Calculated properties

Crystal & Symmetry & System & Method & Remark & Result \\
\hline
Ti5As2S & Pbam & (100) surface, 10.2 Å film & HSE06 hybrid DFT & - & electron work function 3.64 eV \\
SnAlTe & C2/m & - & r2SCAN+D3(BJ) & - & mean atomic volume 32.5 Å³ per atom \\
PbRhZrLi & F$\bar{4}$3m & - & DFT (PBEsol) & - & ν$_{H}$ 0.299; aggregate compressional wave velocity V$_{P}$ 4.540 km s⁻¹; polycrystalline shear wave velocity 2.430 km s⁻¹; elastic Debye temperature θ$_{D}$ 314.2 K \\
GaIr$_{2}$Ta & - & film with its surfaces parallel to the (100) planes, about 8 Å thick ({110} on the underlying tetragonal axes) & DFT (PBEsol) & - & computed energy gap 0.00 eV \\
TaBi$_{3}$O$_{7}$ & C222$_{1}$ & neutral vacant Ta site (VTa), 44-atom cell & AM05 & - & net μ$_{spin}$ per cell 1 Bohr magnetons; largest local spin magnetic moment μ$_{spin}$ 0.116 Bohr magnetons \\
Mg2TeS & Cmmm & - & r2SCAN meta-GGA & - & bulk modulus B$_{0}$ 43 GPa \\
InCuPtMg & F$\bar{4}$3m & (110) face, 4.5 Å film & HSEsol & - & DOS near E$_{F}$ (about ±0.2 eV) 0.430 states/eV per atom \\
Cr$_{8}$V & I4/mmm & (100) face, 8.5 Å film & HSE12s & - & computed energy gap 0.00 eV \\
Zr$_{3}$N$_{2}$ & R3m & (11$\bar{2}$0) face, 4.8 Å film & r2SCAN meta-GGA & - & mean nearest-neighbour (NN) spacing 2.101 Å; slab thickness between the outermost nuclei 3.264 Å; minimum interatomic distance 1.987 Å \\
VTi$_{3}$O$_{6}$ & Pm & neutral vacant O site (Va$_\text{O}$) (site 6 of 6), 30-atom cell & DFT (PBEsol) & - & DOS near E$_{F}$ (about ±0.4 eV) 0.474 states/eV per atom; spin polarisation of the electronic states near the Fermi level 0.80 %; net μ$_{spin}$ per cell 0.586 Bohr magnetons; largest local spin magnetic moment μ$_{spin}$ 0.320 Bohr magnetons \\
caesium silver iron chloride double perovskite & - & (110) face, 14.3 Å film & DFT (PBEsol) & not the ground state & net magnetization 0.49 μ_B/atom \\
Ru$_{3}$IrO$_{8}$ & Immm & - & r2SCAN meta-GGA & - & bulk modulus B$_{0}$ 290 GPa \\
Pt$_{5}$Cr & P4/mmm & - & MGGAC & - & net magnetization 0.55 μ_B/atom \\
Ga$_{3}$PAsSb & Cmc2$_{1}$ & - & WC & - & computed energy gap 0.23 eV \\
Al$_{4}$ScY$_{3}$ & P4/mmm & Sn replacing Al (SnAl) (8-fold site), 1 in 16 & HSE06 hybrid DFT & - & substitution energy -0.12 eV \\
Hf3ZrCN3 & Pm-3m & neutral C vacancy, 32-atom cell, from the pure elements & MACE-MPA-0 (machine-learned potential) & - & formation enthalpy 2.23 eV \\